## Zr3Rh2PdAl3 (P-62m)
SevenNet-l3i5 (machine-learned potential) results
Hill shear modulus: 23.37 GPa
isotropic Young's modulus in the Voigt–Reuss–Hill (VRH) scheme: 66.34 GPa
C11: 191.6 GPa
C12: 145.0 GPa
C13: 125.9 GPa
C33: 129.3 GPa

## KAcCl4 (P4/mmm)
DFT-PBEsol results
Hill shear modulus: 13.39 GPa
isotropic Young's modulus in the Voigt–Reuss–Hill (VRH) scheme: 34.65 GPa
C11: 58.20 GPa
C12: 28.38 GPa

## Ga2AlAsTe3 (Cm)
DFT-r2SCAN results
Hill shear modulus: 25.71 GPa
isotropic Young's modulus in the Voigt–Reuss–Hill (VRH) scheme: 63.65 GPa
Poisson's ratio (Voigt–Reuss–Hill average): 0.238
v_L (polycrystal): 3.822 km/s
polycrystalline transverse sound velocity: 2.241 km/s
θ_D from elastic constants: 241.0 K

## Fr2VOF5 (I4mm)
DFT-PBEsol results
Hill shear modulus: 5.74 GPa
isotropic Young's modulus in the Voigt–Reuss–Hill (VRH) scheme: 15.41 GPa
C11: 24.29 GPa
C12: 12.64 GPa
C13: 12.67 GPa

## Hg2Zn5S6Se (Cm)
SevenNet-l3i5+D3(BJ) (machine-learned potential) results
Hill shear modulus: 21.90 GPa
isotropic Young's modulus in the Voigt–Reuss–Hill (VRH) scheme: 59.30 GPa
Poisson's ratio (Voigt–Reuss–Hill average): 0.354

## MgTi5Ni6 (Immm)
MACE-MPA-0 (machine-learned potential) results
Hill shear modulus: 32.70 GPa
isotropic Young's modulus in the Voigt–Reuss–Hill (VRH) scheme: 90.47 GPa
Poisson's ratio (Voigt–Reuss–Hill average): 0.383
v_L (polycrystal): 5.302 km/s
polycrystalline transverse sound velocity: 2.306 km/s
θ_D from elastic constants: 322.8 K

## Ba2CaO3 (Immm)
MACE-MPA-0 (machine-learned potential) results
Hill shear modulus: 40.76 GPa
isotropic Young's modulus in the Voigt–Reuss–Hill (VRH) scheme: 102.8 GPa
Poisson's ratio (Voigt–Reuss–Hill average): 0.261
v_L (polycrystal): 4.913 km/s
polycrystalline transverse sound velocity: 2.792 km/s
θ_D from elastic constants: 345.1 K

## In3GaP3Sb (Amm2)
PET-OMat-S (machine-learned potential) results
Hill shear modulus: 30.14 GPa
isotropic Young's modulus in the Voigt–Reuss–Hill (VRH) scheme: 76.13 GPa
Poisson's ratio (Voigt–Reuss–Hill average): 0.263
H_V (empirical estimate): 4.551 GPa
v_L (polycrystal): 4.426 km/s
polycrystalline transverse sound velocity: 2.509 km/s

## Cs4CdHgTe4 (I222)
MACE-MPA-0+D3(BJ) (machine-learned potential) results
Hill shear modulus: 6.58 GPa
isotropic Young's modulus in the Voigt–Reuss–Hill (VRH) scheme: 17.45 GPa
highest Γ-point phonon frequency of the simulation cell: 139.2 cm^-1
mixing energy relative to Cs2CdTe2 and Cs2HgTe2 in the Ibam structure: 0.504 meV per atom
Poisson's ratio (Voigt–Reuss–Hill average): 0.326
v_L (polycrystal): 2.257 km/s

## TaVCo (Ima2)
MACE-MPA-0 (machine-learned potential) results
Hill shear modulus: 57.11 GPa
isotropic Young's modulus in the Voigt–Reuss–Hill (VRH) scheme: 154.8 GPa
highest Γ-point phonon frequency of the simulation cell: 234.1 cm^-1
mixing energy relative to Ta2Co and V2Co in the I4/mcm structure: 4.844 meV per atom
Poisson's ratio (Voigt–Reuss–Hill average): 0.355
v_L (polycrystal): 4.740 km/s

## Al5P3Sb2 (Imm2)
PET-OMat-S (machine-learned potential) results
Hill shear modulus: 37.82 GPa
isotropic Young's modulus in the Voigt–Reuss–Hill (VRH) scheme: 95.12 GPa
highest Γ-point phonon frequency of the simulation cell: 419.7 cm^-1
Poisson's ratio (Voigt–Reuss–Hill average): 0.258
H_V (empirical estimate): 5.711 GPa
v_L (polycrystal): 5.978 km/s

## Ni6Sn4InBi (Amm2)
SevenNet-l3i5 (machine-learned potential) results
Hill shear modulus: 27.65 GPa
isotropic Young's modulus in the Voigt–Reuss–Hill (VRH) scheme: 76.36 GPa
highest Γ-point phonon frequency of the simulation cell: 235.7 cm^-1
mixing energy relative to Ni3Sn2In and Ni3Sn2Bi in the Cmcm structure: 1.757 meV per atom
Poisson's ratio (Voigt–Reuss–Hill average): 0.381
v_L (polycrystal): 4.018 km/s